Formula	Symmetry	System	Functional	Volume [Å³ per atom]
Zn5Se4Te	I-4m2	+1% biaxial strain in the (100) plane	PBE+D3(BJ)	24
Hf3CN2	P-3m1, #164	[0001] axis strained uniaxially by +2%	DFT (LDA)	12
Sn2In3	Fmmm, #69	(001) biaxial strain, ε = +2.4%	DFT (LDA)	26
GaInAsSb	P3m1, #156	-	PET-MAD-S 1.6 (machine-learned potential)	29